Simulation summary

* H at an interstitial site in amorphous In-Ga-Zn oxide (In:Ga:Zn = 3:1:2 at. ratio), charge 0, with H bonded to In at 2.40 Å, and 2.40 Å from the nearest O: DFT (r2SCAN) (remark: a learned potential made the glass) Bader charge of H -0.04 e
* H_O in a-GaZnO (Ga:Zn = 5:1), charge 0, with H bonded to Ga at 1.61 Å, Ga at 2.03 Å, and 2.61 Å from the nearest O: DFT (r2SCAN) (remark: a learned potential made the glass) Bader charge of H -0.47 e
* oxygen vacancy containing a single hydrogen atom, low-density amorphous InGaZnO4, 5.24 g/cc, charge 0, with H bonded to Zn at 1.54 Å, In at 2.30 Å, and 2.47 Å from the nearest O: DFT (r2SCAN) (remark: a learned potential made the glass) Bader charge of H -0.39 e
* one H atom captured by and sitting in an O vacancy of amorphous Ga2O3, charge 0, with H bonded to Ga at 1.59 Å, Ga at 2.19 Å, and 2.46 Å from the nearest O: DFT (r2SCAN) (remark: a learned potential made the glass) Bader charge of H -0.46 e
* interstitial H in amorphous In-Zn oxide (In:Zn = 1:5), charge 0, with H bonded to Zn at 1.67 Å, Zn at 1.74 Å, and 2.39 Å from the nearest O: DFT (r2SCAN) (remark: a learned potential made the glass) Bader charge of H -0.24 e
* hydrogen-occupied oxygen vacancy (one H) in a-In-Ga-Zn-O, metal atomic ratio In:Ga:Zn = 1:3:6, charge 0, with H bonded to Ga at 1.55 Å, and 2.40 Å from the nearest O: DFT (r2SCAN) (remark: a learned potential made the glass) Bader charge of H -0.40 e
* tantalum mononitride [P-6m2], hydrogen trapped by the nitrogen vacancy, H next to 6 Ta and 2 N: DFT (r2SCAN) Bader charge of H -0.60 e, Bader volume of H 5.4 Å³
* ruthenium metal [P63/mmc], decohesion at a (0001) layer of interstitial hydrogen atoms, 15.79 H per nm² or 1 per primitive cell of the plane, neutral cell, cut between atomic planes 2.13 Å apart, with H on the relaxed surface after cleaving: DFT (r2SCAN) Bader charge of H -0.24 e, shortest H-Ru distance 1.874 Å, height of H above the outermost host atom 1.04 Å